Calculated properties

1. TiB2 [P6/mmm], Ge migration by the vacancy mechanism, on Ti's site, paired with a vacancy of Ti: RPBE on r2SCAN geometries (remark: not checked against measurements; activation energies built on it missed their lab check) E_m in the (001) plane 4.54 eV, upper-bound activation energy for migration in three dimensions 8.00 eV, highest transition-state energy among the impurity hops, referenced to the ground-state impurity–vacancy complex 4.54 eV
2. cubic indium phosphide [F-43m, cubic], oxygen interstitial defect, 0 charge state, slightly distorted from Cs to C1 symmetry: RPBE at r2SCAN's lattice (remark: the defect has a further local mode, which wasn't calculated) d(O–P) at the defect (64-atom host supercell, 1 k-point) 1.603 Å
3. (111)-oriented copper with 6.1 × 10¹⁴ fluorine atoms/cm² added to its bare surface, recoil ejection of F from the surface, individual trajectory of fluorine recoiling perpendicularly outward from the very top of the slab, initial kinetic energy 4.32 eV, 3 F–Cu bonds to the surface, 0 K, 0.66 nm² cell: r2SCAN molecular dynamics local moment μ_F (within atomic spheres, t = 8.32 fs) 0.00 μ_B, local moment μ_F (within atomic spheres, t = 18.15 fs) 0.00 μ_B, local moment μ_F (within atomic spheres, t = 28.29 fs) 0.00 μ_B, local moment μ_F (within atomic spheres, t = 43.67 fs) 0.44 μ_B, local moment μ_F (within atomic spheres, t = 62.07 fs) 0.53 μ_B
4. Ta2N (ditantalum nitride) [P-31m, trigonal], rhodium diffusing by the vacancy mechanism, occupying the Ta lattice site, associated with a missing Ta atom: optB86b-vdW on r2SCAN geometries (remark: not checked against measurements; activation energies built on it missed their lab check) E_m in the (001) plane 3.18 eV, upper-bound activation energy for migration in three dimensions 3.72 eV, highest transition-state energy among the impurity hops, referenced to the ground-state impurity–vacancy complex 1.66 eV
5. bare GaSb(110) surface, neutral O atom on Sb's site, surface cell area 1.58 nm²: r2SCAN+rVV10 (remark: this method missed its lab check; includes a rearrangement of the surface; the dopant has lost some of that site's bonds) segregation energy from the sixth atomic layer to the top atomic layer, negative if favourable -1.21 eV, segregation energy from the sixth atomic layer to the second atomic layer, negative if favourable -0.67 eV, total-energy difference E_3rd layer − E_6th layer -0.02 eV, segregation energy from the sixth to the fourth atomic layer, negative if favourable -0.11 eV
6. a-InGaZnO (In:Ga:Zn = 3:1:1), In atom (bonded to 6 O; 2.56 Å from the defect) at interstitial H (charge +1; as a hydroxyl; nearest metals In at 2.4 Å, Zn at 2.6 Å, In at 2.6 Å, In at 2.9 Å and Ga at 3.0 Å): HSE06 on r2SCAN geometries (remark: such values missed their lab check, which had only other elements; a learned potential made the glass) C_Q (e²qQ/h) of ¹¹⁵In 284 MHz
7. amorphous In-Ga-Zn oxide (In:Ga:Zn = 2:1:3), In atom (bonded to 6 O; 3.93 Å from the defect) at an O vacancy holding one H (charge +1; as H on metal; the missing O was bonded to 1 Ga and 3 Zn; nearest metals Zn at 1.8 Å, Zn at 2.0 Å, Zn at 2.3 Å, Ga at 2.9 Å and Zn at 3.4 Å): LAK on r2SCAN geometries (remark: such values missed their lab check, which had only other elements; a learned potential made the glass) C_Q (e²qQ/h) of ¹¹⁵In -356 MHz
8. SiHN(CH3)2* fragmentation step giving N(CH3)2* + SiH* on a CoSi2(110) slab with an Co/Si mixed termination: r2SCAN+rVV10//rev-vdW-DF2 (remark: not checked against measurements) reaction energy with each species adsorbed separately -0.91 eV
9. prereaction adduct in the vapor-phase silylation YCl3 + SiH2Cl2 → Y(SiHCl2)Cl2 + HCl, spin singlet: ωB97X-D3(BJ) Y-Cl internuclear distance for the bond broken in going from reactants to products 2.46 Å, yttrium-chlorine bond order from Mayer analysis for the bond that the reaction breaks 0.96, H-Si internuclear distance for the bond broken in going from reactants to products 1.47 Å, hydrogen-silicon bond order from Mayer analysis for the bond that the reaction breaks 0.96, Y–Si distance (bond formed in the reaction) 3.54 Å, Mayer bond order for the yttrium–silicon bond established in the course of the reaction 0.00
10. a-InGaZnO (In:Ga:Zn = 1:3:6), Zn atom (bonded to 4 O; 3.61 Å from the defect) at an O vacancy (charge 0; the missing O was bonded to 1 Ga and 2 Zn; nearest metals Zn at 1.3 Å, Ga at 1.6 Å, Ga at 2.8 Å, Zn at 2.9 Å and Zn at 3.4 Å): LAK on r2SCAN geometries (remark: such values missed their lab check; a learned potential made the glass) ⁶⁷Zn NQCC (C_Q) -13.7 MHz
11. bixbyite indium(III) oxide, tin-vacancy pair (Sn(In)–V(In)), 6-fold O-coordinated In site (mean distance 2.18 Å) and 6-fold O-coordinated In site (mean distance 2.19 Å), total magnetic moment 2 μB for q = +2 and 1 μB for q = +1: DD-r2SCAN (remark: the host also self-traps holes; such barriers missed their lab check, and real ones can be far lower) Marcus hole-capture barrier, q = +1 0.00 eV
12. hydroxylated α-Al2O3(0001) with surface densities of 5.1 nm⁻² terminal OH and 5.1 nm⁻² bridging OH, etch step *Al + *OH + HCl(g) + H2O(g) → *Al-Cl + H2O(g) + H2O(g) (HCl turning OH into H2O, with H2O as the proton's relay), 1.37 nm² supercell: r2SCAN+rVV10 (remark: the saddle covers only a later part of the step) Al-Cl distance at the transition state (a bond that the reaction forms) 3.04 Å, O···H distance in the TS, shorter of the two bonds that form 0.99 Å, transition-state O-H distance, longer of the two bonds made 1.36 Å, scissile Cl–H bond length in the transition structure 2.18 Å, scissile O–H bond length in the transition structure 1.09 Å, scissile O–Al bond length in the transition structure 1.81 Å
13. XeF2 adsorbed on CH3-terminated Si(111), with one CH3 on each top Si atom, molecular adsorption, coverage 0.87 nm⁻²: RPBE-D3//r2SCAN+rVV10 (remark: not checked against measurements; the gap nearly closes, so it's sensitive to the cell and method; at best metastable, as a reacted form is lower in r2SCAN+rVV10) adsorption energy (negative if bound) -0.19 eV
14. calcium-doped wurtzite ZnO (25% of cation sites), biaxially strained (0%) (0001) film, single Zn36Ca12O48 SQS, coherent polarization reversal through the layered hexagonal phase: r2SCAN+rVV10 volume per cation site at the transition state 23.56 Å3, lattice parameter ratio c/a of the transition-state structure 1.421, theoretical E_gap (at the transition state) 2.2 eV
15. HfZrO4 (HZO) [Pc, monoclinic], silicon-vacancy pair (Si(Hf)–V(O)), at an O site coordinated by 2 Hf and 1 Zr (mean distance 2.11 Å), magnetic moment 1 μB in charge state +1 and 0 μB in charge state 0, metastable configuration in charge state +1: r2SCAN meta-GGA (remark: it has rearranged away from the named sites; one charge is never the lowest (negative U); such barriers missed their lab check, and real ones can be far lower) E_b,n (classical, CC diagram, q = +1 before capture) 0.24 eV, Marcus barrier height for electron trapping at the defect with charge +1 0.22 eV
16. Mo2C (dimolybdenum carbide) [Pbcn, orthorhombic], oxygen trapped by the molybdenum vacancy, relative to the vacancy-free host, O adjacent to 5 Mo and 2 C, H2O as O source and H2 as by-product, pure Mo as reservoir for the removed Mo: r2SCAN+rVV10 on rescaled r2SCAN geometries (remark: not checked against measurements; a lower form may have been missed) dissolution energy neglecting zero-point vibrations 3.40 eV, impurity solution energy after r2SCAN zero-point correction 3.18 eV
17. a-InGaZnO (In:Ga:Zn = 1:3:2), O atom (bonded to 2 In and 2 Ga; 3.28 Å from the defect) at an O vacancy (charge 0; the missing O was bonded to 1 In and 2 Zn; nearest metals Zn at 1.8 Å, In at 1.8 Å, Zn at 1.8 Å, In at 3.4 Å and In at 3.4 Å): r2SCAN meta-GGA (remark: such values missed their lab check; a learned potential made the glass) ¹⁷O NMR quadrupolar coupling parameter C_Q -3.22 MHz, electric field gradient asymmetry parameter 0.54
18. product complex formed when Hf(N(CH3)2)4 is protonolyzed by HI in the gas phase to Hf(N(CH3)2)3I and HN(CH3)2, spin singlet: r2SCAN-D4//ωB97X-D3(BJ) (remark: not checked against measurements) enthalpy change from the free reactants at 298 K -170.0 kJ/mol
19. MFM capacitor at 0 V (ferroelectric: Pca21 ZrO2 (001), both electrodes: Co-terminated CoSi2 (001)), 8 cation planes thick, fluorite-type CoSi2 strained to fit the film, abrupt single-domain model, polarization counted from cubic fluorite, polarized from bottom to top, with one O moved from the film's outermost layer into the electrode at the top interface, one per 53 Å², neutral cell: PBEsol with a finer k-mesh on r2SCAN+rVV10 geometries (remark: the same calculation in r2SCAN+rVV10 missed its lab check) total-energy change for uptake of that oxygen atom by the electrode 3.22 eV
20. the reaction Mo((CH3)3CN)2(N(CH3)2)2* → Mo((CH3)3CN)2(N(CH3)2)* + N(CH3)2* on Mo/Si-terminated tetragonal MoSi2(110): rev-vdW-DF2 (remark: this method puts whole depositions too far uphill) reaction energy with each species adsorbed separately -1.04 eV
21. Al3Sc (scandium trialuminide) [Pm-3m, cubic], niobium atoms randomly occupying scandium lattice sites, 23% of Sc sites, equivalent to 5.8 per 100 total lattice sites: r2SCAN on PBEsol geometries density of states at the Fermi level 0.33 states/(eV atom)
22. hydroxylated α-cristobalite SiO2(101) (single silanols, 4.9 OH/nm²), band of the Si-O stretch of OH bonded to Si (mixed with the motion of the slab's own bonds; the higher in wavenumber of 2 such; 2 modes per cell) at the reacting site before the step O-HfCl3* + glycol → O-HfCl2(OCH2CH2OH)* + HCl (earlier: HfCl4 binds at O-H and loses Cl as HCl), 1.6 nm² supercell: DFT (PBEsol) (remark: not checked against measurements; rough, from few k-points) in-plane IR intensity per cell (x + y) 130 km/mol
23. Si0.5Ge0.5(100)-2×1 with one F saturating the dangling bond of each dimer atom, etch step (*Si)SiF3 + *Ge-F → *Si-*Ge + SiF4(g), where the two that stay were already bonded before the step (SiF4 leaving, with a neighbour's F; once the site has reacted with 2 F2), Si center with initial d(Si–F) = 1.56, 1.58, 1.60 Å and d(Si–Si) = 2.33 Å, breaking the 2.33 Å bond, cell area 1.22 nm²: r2SCAN+rVV10 (remark: one random arrangement of the alloy) transition-state shift in the cell's outward dipole moment, referenced to the surface before the step 0.00 e Å, q_Hirshfeld(reacting Ge, TS) 0.13 e, q_Hirshfeld(reacting F, TS) -0.12 e
24. Ta (tantalum) [Im-3m, cubic], iridium atoms randomly occupying tantalum lattice sites, 3.0 defects per 100 lattice sites: DFT (PBEsol) smallest nearest-neighbour separation between iridium atoms 2.94 Å, minimum Ir–Ta nearest-neighbor distance 2.73 Å, smallest nearest-neighbour separation between tantalum atoms 2.77 Å
25. interstitial H at the asymmetric 52.2° grain boundary (3 -4 0)/(2 -11 10) (Σ75) in bcc Mo, site ranked 190 of 210 from the most stable by a learned potential, 0.67 solute atoms per nm²: PBEsol + Landauer transport (remark: the same calculation in r2SCAN missed its lab check on pure metals' clean boundaries) increase in resistance-area product over the clean boundary 0.002 fΩ m², RA 0.909 fΩ m², average reflection probability R for electrons incident from the (3 -4 0) grain 52.8 %, average reflection probability R for electrons incident from the (2 -11 10) grain 52.1 %, Landauer G/A 0.5777 ×10¹⁵ S/m²
26. polar orthorhombic ZrO2 (No. 29) with Al on 6.25% of cation sites, filling adjacent cation planes perpendicular to the b axis one after another, and compensating vacancies on 1.56% of O sites, zero stress, Zr30Al2O63 supercell, homogeneous switching via Pbcm with O atoms crossing the cation planes: r2SCAN meta-GGA (remark: not checked against measurements) switching barrier E_b 155.6 meV per formula unit, relative energy of the reversed state (initial state = 0, dopants not redistributed) 0.1 meV per formula unit, half of the polarisation reversal 2P_s along the c-axis 76.7 μC cm⁻²
27. gallium zinc oxide (amorphous, 1 Ga per 2 Zn), Ga atom (with a share of the trapped electrons; neighbours O at 1.84, 1.88 and 1.92 Å; nearest metal Zn at 2.53 Å; 1.54 Å from the defect) at an O vacancy (charge 0; the missing O was bonded to 2 Ga and 2 Zn; nearest metals Ga at 1.5 Å, Zn at 1.5 Å, Ga at 1.9 Å, Zn at 2.9 Å and Ga at 3.5 Å): r2SCAN meta-GGA (remark: a learned potential made the glass) Δn_s in the atomic sphere relative to the same atom without the defect 0.07
28. a single Al adatom on monolayer MoTe2, unreacted with the surface: DFT (PBEsol) (remark: the same calculation in r2SCAN+rVV10 missed its lab check) adsorption energy relative to the isolated gas-phase atom (positive = exothermic) 1.57 eV
29. aqueous oxidation of the Ge-Ge bond of Ge(OGeH3)(GeH3)2-GeH3 (a cluster model of germanium under its native oxide) by HO2⁻, multistep oxidation in 1 M etchant with 3 extra explicit solvent waters: ωB97M-V/C-PCM//B3LYP-D4 (remark: this method missed its lab check; no saddle was found, so a constrained structure stands in for it) G(TS1) − G(separated reactants) for Ge–O formation at 25 °C 38.0 kJ/mol
30. pristine MgO(100), C atom (bonded to 2 H, O and C; one of 4 alike) of intact adsorbed Si(OEt)4, coverage 0.71 × 10¹⁴ cm⁻²: PBEsol ΔSCF on r2SCAN+rVV10 geometries (remark: not checked against measurements) C 1s BE shift vs. the C bonded to C, O and 2 H in tetraethoxysilane vapour -1.06 eV
31. reaction Pt(MeCp)(CH3)3* → Pt(MeCp)(CH2)(CH3)2* + H* on Pt(111): harmonic transition-state theory on rev-vdW-DF2 (remark: this method missed its lab check on barriers; an adsorbate's ring lies on the surface, and has nearly left its metal) log₁₀(k_−1/s⁻¹), reverse step, per site with θ = 1 for each reacting adsorbate, T = 300 °C -6.9
32. oxygen vacancy with an added nitrogen atom near the interface of orthorhombic HfO2(100) deposited on amorphous SiO2, 0.3 Å beyond interface 1, inside orthorhombic HfO2: HSE06 hybrid DFT (remark: one site in one model; not checked against measurements) detachment energy of nitrogen as a free atom, with the charge state staying at 0 5.08 eV, detachment energy of nitrogen as a free atom, with the charge state staying at -1 7.95 eV, binding energy (positive if bound) relative to a free N atom (Fermi level at mid-gap of orthorhombic HfO2) 4.41 eV, binding energy (positive if bound) relative to a free N atom (Fermi level at the CBM of orthorhombic HfO2) 7.05 eV